We ran PBEsol on HSE06 geometries on the Cu_i–N_O pair in monoclinic hafnium(IV) oxide (P21/c, No. 14) (charge +1, spin 1/2, on the O site with 3 Hf at a mean 2.08 Å, about C1 symmetry, nucleus: Hf with 6 O at 2.05 to 2.23 Å and 1 N at 2.14 Å, 2.9 Å from the atom with the most spin) and found that its integrated spin magnetization in the atom's Voronoi volume is -0.002 electrons.
We ran DD-PBE0 on HSE06 geometries on Cu_Si in 3C-carborundum (3C polytype, charge -2, spin 1/2, about C1 symmetry, nucleus: Cu with 4 C at 2.01 to 2.04 Å, part of the defect and with the most spin) and found that its integrated spin magnetization in the atom's Voronoi volume is 0.403 electrons.